Simulation summary

Formula & Symmetry & Case & Functional & Remark & Result \\
\hline
Cu3Sn & P63/mmc, hexagonal & - & MS1 & doubtful & density of states within about 0.2 eV of the Fermi energy 0.283 states/eV per atom \\
VPt & P4/mmm, tetragonal & +4.5% (100) biaxial strain & r2SCAN & - & density of states within about 0.2 eV of the Fermi energy 0.743 states/eV per atom; average Fermi velocity 4.378 10⁵ m/s; energy difference ΔE with respect to the unstrained lattice 97.15 meV per atom; mean in-plane normal stress in the tension-positive convention 22.47 GPa \\
Ba2RuSnO6 & P4/mmm & - & r2SCAN & - & density of states within about 0.2 eV of the Fermi energy 0.197 states/eV per atom \\
CoB & Cmcm, orthorhombic & - & LDA & - & density of states within about 0.2 eV of the Fermi energy 0.340 states/eV per atom; average Fermi velocity 3.317 10⁵ m/s \\
Sr3Al & P4/mmm, tetragonal & - & PBEsol & - & density of states within about 0.2 eV of the Fermi energy 1.053 states/eV per atom; average Fermi velocity 3.041 10⁵ m/s; polycrystalline shear modulus in the Voigt-Reuss-Hill approximation 11.50 GPa; Hill-averaged Young's modulus 28.49 GPa; C11 34.60 GPa; C12 8.78 GPa \\
V2AlC MAX phase & P63/mmc, hexagonal & -2% uniaxial strain parallel to [11-20] & r2SCAN & - & density of states within about 0.2 eV of the Fermi energy 0.530 states/eV per atom; energy difference ΔE with respect to the unstrained lattice 4.885 meV per atom; uniaxial stress (tension positive) -6.558 GPa \\
Pt6InGe & P4/mmm, tetragonal & - & PBEsol & - & density of states within about 0.2 eV of the Fermi energy 0.516 states/eV per atom; polycrystalline shear modulus in the Voigt-Reuss-Hill approximation 69.85 GPa; Hill-averaged Young's modulus 190.7 GPa; C11 302.5 GPa; C12 210.9 GPa; C13 193.3 GPa \\
LuPd4In & F-43m, cubic & at the lattice parameters of LuCu4In & PBEsol & - & density of states within about 0.2 eV of the Fermi energy 0.489 states/eV per atom \\
LaZnAl & Imma, orthorhombic & - & HSE06 & - & density of states within about 0.2 eV of the Fermi energy 0.463 states/eV per atom \\
Ca2Au & Cmce, orthorhombic & under uniaxial strain of +1% in the [100] direction, other dimensions fixed & PBEsol & - & density of states within about 0.2 eV of the Fermi energy 0.788 states/eV per atom; energy difference ΔE with respect to the unstrained lattice 0.367 meV per atom; uniaxial stress (tension positive) 0.430 GPa \\
Co2N & Pnnm & +3.6% shear strain between [001] and [100] & LDA & - & density of states within about 0.2 eV of the Fermi energy 0.856 states/eV per atom; energy difference ΔE with respect to the unstrained lattice 4.149 meV per atom; shear component of the stress tensor 4.283 GPa \\
Ni3Sn4 & C2/m, monoclinic & +1.2% shear, axes [010] and [100] & PBEsol & - & density of states within about 0.2 eV of the Fermi energy 0.414 states/eV per atom; energy difference ΔE with respect to the unstrained lattice 0.423 meV per atom; shear component of the stress tensor 0.639 GPa \\
ZrTi2NbN4 & R3m, rhombohedral & - & PBEsol & - & density of states within about 0.2 eV of the Fermi energy 0.393 states/eV per atom; polycrystalline shear modulus in the Voigt-Reuss-Hill approximation 174.0 GPa; Hill-averaged Young's modulus 436.7 GPa; C11 507.8 GPa; C12 164.8 GPa; C13 210.8 GPa \\
Na2Pt3Te4 & Fmmm, orthorhombic & - & PBEsol & - & density of states within about 0.2 eV of the Fermi energy 0.203 states/eV per atom \\
MgPtIn & F-43m, cubic & - & HSE06 & - & density of states within about 0.2 eV of the Fermi energy 0.366 states/eV per atom; average Fermi velocity 11.06 10⁵ m/s \\
SrPdZn3 & I4mm, tetragonal & - & r2SCAN+rVV10 & - & density of states within about 0.2 eV of the Fermi energy 0.424 states/eV per atom \\
ordered Ta0.5Nb0.5Mo & P4/mmm, tetragonal & - & LDA & - & density of states within about 0.2 eV of the Fermi energy 0.574 states/eV per atom; average Fermi velocity 7.655 10⁵ m/s \\
NbCoIrSi2 & I-4m2, tetragonal & - & PBEsol & - & density of states within about 0.2 eV of the Fermi energy 0.446 states/eV per atom; polycrystalline shear modulus in the Voigt-Reuss-Hill approximation 98.80 GPa; Hill-averaged Young's modulus 259.4 GPa; C11 351.8 GPa; C12 166.5 GPa; C13 158.7 GPa \\
YPtP2 & I-4m2, tetragonal & - & r2SCAN & - & density of states within about 0.2 eV of the Fermi energy 0.292 states/eV per atom; average Fermi velocity 7.010 10⁵ m/s; direction-averaged Drude plasma frequency 4.742 eV; Drude ħω_p (ab-plane component) 4.615 eV; ω_p ∥ c 4.988 eV; orientation-averaged ρλ product 16.61 10⁻¹⁶ Ω m² \\
Y2IrRh & Fm-3m, cubic & - & PBEsol & - & density of states within about 0.2 eV of the Fermi energy 0.416 states/eV per atom; average Fermi velocity 4.630 10⁵ m/s; direction-averaged Drude plasma frequency 3.908 eV; orientation-averaged ρλ product 18.62 10⁻¹⁶ Ω m² \\
W2Ru3Al & P4/mmm, tetragonal & - & mBEEF & - & density of states within about 0.2 eV of the Fermi energy 0.761 states/eV per atom \\
Hf4AuN2S & P-6m2, hexagonal & - & r2SCAN+SOC & - & density of states within about 0.2 eV of the Fermi energy 0.336 states/eV per atom \\
Au3AgCu2 & P4/mmm, tetragonal & at the lattice parameters of Pd3AgCu2 & WC & - & density of states within about 0.2 eV of the Fermi energy 0.262 states/eV per atom \\
Ba2Au2Sn & Immm, orthorhombic & +3% (100) biaxial strain & r2SCAN & - & density of states within about 0.2 eV of the Fermi energy 0.330 states/eV per atom; mean in-plane normal stress in the tension-positive convention 1.740 GPa \\